We ran rev-vdW-DF2 on Si substituting for Mo at the coincidence interface of tetragonal MoSi2(110) with two sheets of graphene (one antisite atom per 0.71 nm², matched at 4:13 surface cells, rotated by 13.9°, graphene strained by 2.1% and 1.8%) (remark: the same calculation in r2SCAN missed its lab check; an idealized interface, with no sites tried inside the graphene) and found that its Rice–Wang change in the work of separation per antisite atom on the MoSi<sub>2</sub> fracture surface (negative if embrittling) is -0.12 eV. When the ligand transfer Cl* + Hacac → acac* + HCl, which hands acac to a top Cu atom (originally bonded to 3 Cl) on CuCl(110) (1.60 nm² cell) is calculated with ωB97M-V//r²SCAN+rVV10 (remark: not checked against measurements; the whole slab distorted, so it may not be the real surface), the ΔE<sub>ads</sub> before reaction (negative if bound) is -0.93 eV, the energy of reaction from the isolated reactants to the adsorbed products, without desorption is 1.18 eV and the overall reaction energy for the lowest-energy surface structure found, separated reactants to separated products is 0.73 eV. We ran transition-state theory on rev-vdW-DF2//r²SCAN+rVV10 on MoO2Cl2 adsorbed on a full inhibitor layer of (dimethylamino)trimethylsilane (bound by SiMe3(NMe2) + H* → SiC3H9* + C2H7N; 2.0 per nm²) on β-Si3N4(0001) with 6.0 OH and 6.0 NH per nm² (1.50 nm² cell, gas at 10 Pa) (remark: not checked against measurements; the slab has a lower form; with estimated vibrations) and found that its log₁₀ of the equilibrium fractional surface coverage of the undissociated molecule at 400 °C, reactions excluded is -11.2. When an interstitial O<sub>2</sub> molecule in amorphous In-Ga-Zn oxide (In:Ga:Zn = 1:1:4) (at a site beside a void where it rests at charge 0 as a triplet O2 molecule, with O bonded to Zn at 2.48 Å, and O bonded to no metal) is calculated with DD-PBE0 (remark: a learned potential made the glass; not checked against measurements, and a related check on crystals missed; one site in one model), the (0/-2) CTL below the CBM is 0.95 eV, the (0/-1) CTL below the CBM is 1.04 eV and the (-1/-2) CTL below the CBM is 0.86 eV. When Si<sub>2</sub>H<sub>6</sub> adsorbed on Mo(110) with an F precoverage of 10.7 nm⁻² (1.12 nm² cell) is calculated with rev-vdW-DF2 (remark: this method missed its lab check on clean surfaces; the layer rearranges into a higher form than its reference, and a lower one may exist; an adsorbed state may be short-lived; it may split as it lands; the layer has a lower arrangement that the search missed), the E<sub>ads</sub> (negative if bound) is -0.61 eV. We ran PBE0-D3(BJ) on gaseous VI2 and found that its molecular dipole is 0.00 D, its HOMO level is -7.57 eV, its calculated energy difference between the LUMO and the HOMO is 4.16 eV, its zero-point vibrational correction is 3.3 kJ/mol, its S° at T = 298 K is 327 J/(mol K) and its wavenumber of the strongest IR-active mode in the harmonic approximation is 341 cm-1. We ran HSE06 on wurtzite-structure Al<sub>0.83</sub>Sc<sub>0.17</sub>N with 16.7% of its cation sites occupied by Y (stress-free, one quasi-random Al32Sc8Y8N48 cell, single domain) (remark: not checked against measurements) and found that its elastic stiffness constant C<sub>11</sub> is 279 GPa, its elastic stiffness constant C<sub>12</sub> is 143 GPa, its elastic stiffness constant C<sub>13</sub> is 126 GPa, its elastic stiffness constant C<sub>33</sub> is 221 GPa and its elastic stiffness constant C<sub>44</sub> is 92 GPa. We ran r²SCAN with half a core hole on an O atom (neighbours Ga at 1.95 Å (which has 3 O), In at 2.23 Å (6 O), In at 2.23 Å (6 O), In at 2.37 Å (6 O); 2.6 Å from the defect) at an O vacancy (charge 0; the missing O was bonded to 1 In and 2 Ga; nearest metals Ga at 1.7 Å, Ga at 1.7 Å, In at 2.5 Å, In at 2.9 Å and Ga at 3.2 Å) in amorphous indium gallium oxide with an atomic In:Ga ratio of 1:1 (1 eV broadening, energy scale calibrated to ZnO's measured peak) (remark: not checked against measurements; a learned potential made the glass) and found that its σ<sub>peak</sub> (O K-edge absorption, 1st of 2 peaks) is 1.40 Mb and its O K-edge absorption cross section at the 2nd of 2 peaks is 0.87 Mb. We ran r²SCAN+rVV10 on rev-vdW-DF2 geometries on an ordered monolayer of the alcohol C12H26O (R-OH → RO* + H*, R = dodecyl, H* on a surface anion) on bare anatase TiO2(101) (2.58 molecules per nm², 1 per cell) (remark: not checked against measurements; protons moved, so the layer isn't quite the equation's product) and found that its energy change per molecule on reaction of the gas with the uncoated surface (negative if energy is released) is -2.01 eV. We ran RPA+rSE@PBEsol//r²SCAN+rVV10 on MeOH adsorbed on fluorinated monoclinic HfO2(-111), with 18.3 F per nm² (coverage 0.76 per nm², intact) (remark: not checked against measurements; the surface is metastable, as it has a lower form; a bond of the surface opens) and found that its adsorption energy E<sub>ads</sub> (negative = exothermic) is -1.32 eV. We ran optB88-vdW//rev-vdW-DF2 on the hexagonal MoSi<sub>2</sub>(10-11) surface reaction MoF<sub>6</sub>(ad) + H(ad) → MoF<sub>5</sub>(ad) + HF(ad) (Si termination) (remark: this method puts whole depositions too far uphill; the surface itself rearranges) and found that its surface reaction energy ΔE, each adsorbate in its own cell is 0.69 eV. We ran PBEsol on r²SCAN geometries on Re substituting for W at the (112) coherent twin boundary in W (space group Im-3m) (remark: not checked against measurements) and found that its ΔE<sub>seg</sub> (site adjacent to the fault plane, nearest position, negative = segregation favored) is -0.163 eV and its minimum segregation energy among sites near the fault, negative if attractive is -0.228 eV.